{"formula": "KAgZn₃SO₃", "sg": "Cm", "xc": "SevenNet-0 (machine-learned potential)", "remark": "doubtful: the cell and its end members may not have kept one structure", "enthalpy of mixing ΔH_mix from the Cm end members KAgZn₃O₄ and KAgZn₃S₄ [meV per atom]": 28.72}